LaPS4 (I41/acd)
functional: r2SCAN+rVV10 and r2SCAN
frequency of the strongest Raman-active phonon: 424 cm-1
area fraction of the most intense Raman line in per cent: 35
Raman scattering efficiency of the most intense mode: 1200 ×10⁻⁹ per cm per sr
Raman efficiency summed over all modes: 3400 ×10⁻⁹ per cm per sr
average electronic contribution to the dielectric constant: 5.23

Heusler FeCo2Ge (Fm-3m), at 300 K
functional: DFT (r2SCAN)
cubic anharmonicity of the forces at classical thermal amplitudes as a percentage of the harmonic term: 15
100 × τ_4ph⁻¹/τ_total⁻¹ for heat-carrying modes: 17
coherence contribution to lattice thermal conductivity in percent: 1